r2SCAN+rVV10 run on HF on the bare (111) surface of bixbyite In2O3, coverage 0.56 per nm², reacted: split into F (on In) and H (on O), 1 F-H bond opened (remark: not checked against measurements; other products may be lower) finished: reactive adsorption energy from the gas (negative if exothermic) = -2.17 eV
rev-vdW-DF2 run on trimethyl(pyrrolidino)silane adsorbed on bare θ-TaN(0001), ending in Ta, coverage 1.12 per nm², reacted: split into SiC6H14N (on Ta), CH2 (on Ta) and H (on Ta), 1 Si-C and 1 C-H bonds opened (remark: the same calculation in r2SCAN+rVV10 missed its lab check; the surface is metastable, as it has a lower form; other products may be lower) finished: reactive adsorption energy from the gas (negative if exothermic) = -3.74 eV
ωB97M-V//r2SCAN+rVV10 run on Hf(NEtMe)4 adsorbed on Si(100)-(2×1), with one OH and one H on each dimer, and every OH on the same side of the row, coverage 0.42 per nm², reacted: HfC12H33N4 (with H from the surface, on O) (remark: not checked against measurements; other products may be lower) finished: reactive adsorption energy from the gas (negative if exothermic) = -2.63 eV
r2SCAN+rVV10 run on Mo(C6H6)2 on unpassivated, bare Ru(0001), coverage 0.99 per nm², reacted: split into MoC12H10 (on Ru) and 2 × H (on Ru), 2 Mo-C and 2 C-H bonds opened (remark: this method missed its lab check; other products may be lower) finished: reactive adsorption energy from the gas (negative if exothermic) = -3.95 eV
HSE06-D3//r2SCAN+rVV10 run on H2S adsorbed on bare amorphous HfO2, coverage 0.84 per nm², reacted: split into SH (on Hf) and H (on O), 1 S-H bond opened (remark: not checked against measurements; one small patch, and a learned potential made the glass; other products may be lower) finished: reactive adsorption energy from the gas (negative if exothermic) = -2.24 eV
RPBE-D3//r2SCAN+rVV10 run on Ta(NMe2)5 adsorbed on amorphous SiO2 with 4.1 OH per nm², coverage 0.69 per nm², reacted: TaC10H31N5 (with H from the surface, on O) (remark: the same calculation in r2SCAN+rVV10 missed its lab check; one small patch, and a learned potential made the glass; the surface is metastable, as it has a lower form; other products may be lower) finished: reactive adsorption energy from the gas (negative if exothermic) = -1.98 eV
ωB97M-V//r2SCAN+rVV10 run on AlMe3 adsorbed on hydroxylated β-Ga2O3(010), with 5.8 terminal OH and 5.8 bridging OH per nm², coverage 0.73 per nm², reacted: split into AlC2H6 (on O) and CH3 (on Ga), 1 Al-C bond opened (remark: not checked against measurements; counts from the monomer, though the vapour can be largely dimers; other products may be lower) finished: reactive adsorption energy from the gas (negative if exothermic) = -2.57 eV
r2SCAN+rVV10 run on HF on unpassivated, bare Ta(110), coverage 0.81 per nm², reacted: split into F (on Ta) and H (on Ta), 1 F-H bond opened (remark: this method missed its lab check; other products may be lower) finished: reactive adsorption energy from the gas (negative if exothermic) = -3.36 eV
vdW-DF2 run on Al(CH3)3 adsorbed on the bare Mo(110) surface, coverage 0.89 per nm², reacted: split into AlC2H6 (on Mo) and CH3 (on Mo), 1 Al-C bond opened (remark: the same calculation in r2SCAN+rVV10 missed its lab check; counts from the monomer, though the vapour can be largely dimers; other products may be lower) finished: reactive adsorption energy from the gas (negative if exothermic) = -1.13 eV
r2SCAN+rVV10 run on SiMe2Cl2 adsorbed on amorphous Al2O3 with 7.2 OH per nm², coverage 0.90 per nm², reacted: split into SiC2H6Cl (on O) and Cl (unbound), 1 Si-Cl bond opened (remark: not checked against measurements; one small patch, and a learned potential made the glass; the surface is metastable, as it has a lower form; other products may be lower) finished: reactive adsorption energy from the gas (negative if exothermic) = -1.46 eV
RPBE-D3//r2SCAN+rVV10 run on F2 adsorbed on fluorinated monoclinic ZrO2(-111), with 18.0 F per nm², coverage 0.75 per nm², reacted: split into 2 × F (on Zr), 1 F-F bond opened (remark: not checked against measurements; the surface is metastable, as it has a lower form; other products may be lower) finished: reactive adsorption energy from the gas (negative if exothermic) = -2.16 eV
vdW-DF2 run on SiH3Cl on unpassivated, bare Cu(111), coverage 1.14 per nm², reacted: split into SiH2Cl (on Cu) and H (on Cu), 1 Si-H bond opened (remark: the same calculation in r2SCAN+rVV10 missed its lab check; other products may be lower) finished: reactive adsorption energy from the gas (negative if exothermic) = 0.04 eV
HSE06-D3//r2SCAN+rVV10 run on adsorbed CO on β-Si3N4(0001) with surface densities of 6.0 nm⁻² NH2 and 6.0 nm⁻² NH, coverage 0.67 per nm², reacted: CH2NO (with NH2 from the surface, on Si) (remark: not checked against measurements; other products may be lower) finished: reactive adsorption energy from the gas (negative if exothermic) = -0.26 eV
r2SCAN+rVV10 run on (benzene)(1,3-cyclohexadiene)ruthenium adsorbed on bare RuAl(110), coverage 1.00 per nm², reacted: split into RuC12H13 (on Al and Ru) and H (on Ru), 3 Ru-C and 1 C-H bonds opened (remark: this method missed its lab check; other products may be lower) finished: reactive adsorption energy from the gas (negative if exothermic) = -3.42 eV
ωB97M-V//r2SCAN+rVV10 run on H2S on hydroxylated SrO-terminated tetragonal SrTiO3(001) with 3.3 μ2-OH (Sr–OH–Sr) and 3.3 lattice OH per nm², coverage 0.83 per nm², reacted: split into SH (on Sr) and H (on O), 1 S-H bond opened (remark: not checked against measurements; the real surface's reconstruction is left out; the surface is metastable, as it has a lower form; other products may be lower) finished: reactive adsorption energy from the gas (negative if exothermic) = -1.33 eV
rev-vdW-DF2 run on HBr adsorbed on bare Pt(111), coverage 0.94 per nm², reacted: split into Br (on Pt) and H (on Pt), 1 Br-H bond opened (remark: the same calculation in r2SCAN+rVV10 missed its lab check) finished: reactive adsorption energy from the gas (negative if exothermic) = -1.52 eV